Task: estimate the HSE06 ΔSCF on r2SCAN+rVV10 geometries result for a C atom (bonded to 3 H and C; one of 2 alike) of intact adsorbed AlMe2(OiPr) on bare α-quartz SiO2(0001), closed by siloxane bridges (areal coverage of 0.70 per square nanometer) (remark: not checked against measurements).
Answer: C 1s core-level shift with respect to C bound to 3 H and one C in gas-phase dimethylaluminum isopropoxide (DMAI) 0.29 eV

Task: estimate the DFT-HSE06 result for an As vacancy near the interface of pseudomorphic Al0.25Ga0.75As on GaAs(001) (d_int = 5.0 Å in Al0.25Ga0.75As (interface #1), 1NN shell: 1 Al, 3 Ga) (remark: one site in one model; this method missed its lab check).
Answer: U_eff (q = +2) -0.37 eV